| crystal | space group | system | method | remark | result |
|---|---|---|---|---|---|
| AgCuIn2Sn2S8 | Imm2, No. 44 | electrons | r²SCAN + SOC | The undoped crystal's own electrons and holes change the coefficient by 10 μV/K or more up to 10¹⁸ per cm³ at 900 K, and the second set's often at heavier doping and lower temperature too. Those values hang on the gap, and on giving electrons and holes the same relaxation time. r2SCAN usually makes a gap too narrow. HSE06 gives these bands a gap of 1.38 eV | Seebeck coefficient at 600 K (doping 1e+18 per cm³) -419 μV/K; Seebeck coefficient at 600 K (doping 1e+19 per cm³) -242 μV/K; Seebeck coefficient at 600 K (doping 1e+20 per cm³) -140 μV/K |
| Na2ZnV2O7 | P-421m, No. 113 | electrons | HSE06 + SOC | The electrons are so heavy that they may hop rather than move in bands, which the calculation assumes | Seebeck coefficient at 600 K (doping 1e+18 per cm³) -828 μV/K; Seebeck coefficient at 600 K (doping 1e+19 per cm³) -630 μV/K; Seebeck coefficient at 600 K (doping 1e+20 per cm³) -431 μV/K; Seebeck coefficient at 600 K (doping 1e+21 per cm³) -228 μV/K |
| chalcopyrite AgGaSe2 | - | holes | HSE06 + SOC | - | Seebeck coefficient at 600 K (doping 1e+18 per cm³) 579 μV/K; Seebeck coefficient at 600 K (doping 1e+19 per cm³) 385 μV/K; Seebeck coefficient at 600 K (doping 1e+20 per cm³) 214 μV/K; Seebeck coefficient at 600 K (doping 1e+21 per cm³) 101 μV/K |
| Sr2Al2GeO7 | P21, No. 4 | holes | r²SCAN + SOC | The holes are so heavy that they may hop rather than move in bands, which the calculation assumes | Seebeck coefficient at 600 K (doping 1e+18 per cm³) 788 μV/K; Seebeck coefficient at 600 K (doping 1e+19 per cm³) 590 μV/K; Seebeck coefficient at 600 K (doping 1e+20 per cm³) 392 μV/K; Seebeck coefficient at 600 K (doping 1e+21 per cm³) 194 μV/K |
| ZrNiSi | Pnma, No. 62 | holes | r²SCAN + SOC | The undoped crystal's own electrons and holes change the coefficient by 10 μV/K or more up to 10²¹ per cm³ at 300 K, up to 10²¹ at 600 K and up to 10²¹ at 900 K, and the second set's often at heavier doping and lower temperature too. Those values, of which some even have their sign reversed, hang on the overlap, and on giving electrons and holes the same relaxation time. HSE06 gives these bands no gap | Seebeck coefficient at 600 K (doping 1e+18 per cm³) -54 μV/K; Seebeck coefficient at 600 K (doping 1e+19 per cm³) -53 μV/K; Seebeck coefficient at 600 K (doping 1e+20 per cm³) -47 μV/K; Seebeck coefficient at 600 K (doping 1e+21 per cm³) 16 μV/K |
| BaCuSF | P4/nmm, No. 129 | electrons | HSE06 + SOC | - | Seebeck coefficient at 600 K (doping 1e+18 per cm³) -517 μV/K; Seebeck coefficient at 600 K (doping 1e+19 per cm³) -321 μV/K; Seebeck coefficient at 600 K (doping 1e+20 per cm³) -140 μV/K |
| ordered Mg0.2Cd0.8Se | R3m, No. 160 | electrons | HSE06 + SOC | - | Seebeck coefficient at 600 K (doping 1e+18 per cm³) -328 μV/K; Seebeck coefficient at 600 K (doping 1e+19 per cm³) -149 μV/K; Seebeck coefficient at 600 K (doping 1e+20 per cm³) -41 μV/K |
| CaAgVO4 | Pnma, No. 62 | holes | HSE06 + SOC | - | Seebeck coefficient at 600 K (doping 1e+18 per cm³) 777 μV/K; Seebeck coefficient at 600 K (doping 1e+19 per cm³) 579 μV/K; Seebeck coefficient at 600 K (doping 1e+20 per cm³) 382 μV/K; Seebeck coefficient at 600 K (doping 1e+21 per cm³) 189 μV/K |
| phenakite (Be2SiO4) | - | electrons | r²SCAN + SOC | - | Seebeck coefficient at 600 K (doping 1e+18 per cm³) -497 μV/K; Seebeck coefficient at 600 K (doping 1e+19 per cm³) -302 μV/K; Seebeck coefficient at 600 K (doping 1e+20 per cm³) -127 μV/K |
| BiRuSe | P21/c | holes | HSE06 + SOC | - | Seebeck coefficient at 600 K (doping 1e+18 per cm³) 634 μV/K; Seebeck coefficient at 600 K (doping 1e+19 per cm³) 440 μV/K; Seebeck coefficient at 600 K (doping 1e+20 per cm³) 254 μV/K; Seebeck coefficient at 600 K (doping 1e+21 per cm³) 106 μV/K |
| ZrTi2Pt4Sb4 | I-42m | holes | r²SCAN + SOC | The undoped crystal's own electrons and holes change the coefficient by 10 μV/K or more up to 10¹⁹ per cm³ at 900 K, and the second set's often at heavier doping and lower temperature too. Those values hang on the gap, and on giving electrons and holes the same relaxation time. HSE06 gives these bands a gap of 1.40 eV | Seebeck coefficient at 600 K (doping 1e+18 per cm³) 707 μV/K; Seebeck coefficient at 600 K (doping 1e+19 per cm³) 510 μV/K; Seebeck coefficient at 600 K (doping 1e+20 per cm³) 317 μV/K; Seebeck coefficient at 600 K (doping 1e+21 per cm³) 147 μV/K |
| AgAl5Te8 | P-42m, No. 111 | holes | r²SCAN + SOC | The undoped crystal's own electrons and holes change the coefficient by 10 μV/K or more up to 10¹⁸ per cm³ at 900 K, and the second set's often at heavier doping and lower temperature too. Those values hang on the gap, and on giving electrons and holes the same relaxation time. r2SCAN usually makes a gap too narrow. HSE06 gives these bands a gap of 1.63 eV | Seebeck coefficient at 600 K (doping 1e+18 per cm³) 690 μV/K; Seebeck coefficient at 600 K (doping 1e+19 per cm³) 492 μV/K; Seebeck coefficient at 600 K (doping 1e+20 per cm³) 294 μV/K; Seebeck coefficient at 600 K (doping 1e+21 per cm³) 106 μV/K |
| stillwellite-type CaBPO5 | - | holes | HSE06 + SOC | - | Seebeck coefficient at 600 K (doping 1e+18 per cm³) 724 μV/K; Seebeck coefficient at 600 K (doping 1e+19 per cm³) 525 μV/K; Seebeck coefficient at 600 K (doping 1e+20 per cm³) 327 μV/K; Seebeck coefficient at 600 K (doping 1e+21 per cm³) 126 μV/K |
| Na4SiO4 | P-1, No. 2 | holes | r²SCAN + SOC | The holes are so heavy that they may hop rather than move in bands, which the calculation assumes | Seebeck coefficient at 600 K (doping 1e+18 per cm³) 888 μV/K; Seebeck coefficient at 600 K (doping 1e+19 per cm³) 690 μV/K; Seebeck coefficient at 600 K (doping 1e+20 per cm³) 492 μV/K; Seebeck coefficient at 600 K (doping 1e+21 per cm³) 296 μV/K |
| Mg3WO6 | R-3, No. 148 | holes | r²SCAN + SOC | The holes are so heavy that they may hop rather than move in bands, which the calculation assumes | Seebeck coefficient at 600 K (doping 1e+18 per cm³) 814 μV/K; Seebeck coefficient at 600 K (doping 1e+19 per cm³) 616 μV/K; Seebeck coefficient at 600 K (doping 1e+20 per cm³) 417 μV/K; Seebeck coefficient at 600 K (doping 1e+21 per cm³) 215 μV/K |
| GaNb3O9 | Pmc21, No. 26 | electrons | HSE06 + SOC | - | Seebeck coefficient at 600 K (doping 1e+18 per cm³) -704 μV/K; Seebeck coefficient at 600 K (doping 1e+19 per cm³) -506 μV/K; Seebeck coefficient at 600 K (doping 1e+20 per cm³) -310 μV/K; Seebeck coefficient at 600 K (doping 1e+21 per cm³) -129 μV/K |